DFT results

a mean-field microkinetic model on optB88-vdW//rev-vdW-DF2 (worse than guessing on published processes) predicts that thermal atomic layer deposition of molybdenum on Mo(321) with MoCp(CO)2(NO) as the precursor and O3 as the co-reactant (doses: 10 Pa for 2 s then 100 Pa for 10 s, with 5 s purges) (remark: this model missed its lab check; every site acts as a step edge in the model; the model has no sink for the precursor's carbon, so any that stays limits growth; saturation is unsure, as dense layers rebuild the surface; no growth of Mo, with solid MoO2 favoured; that may be false, as this functional puts deposition too far uphill) has a net growth per cycle (GPC) of Mo at 100 °C of 0.00 atoms/nm² and a net growth per cycle (GPC) of Mo at 200 °C of 0.00 atoms/nm².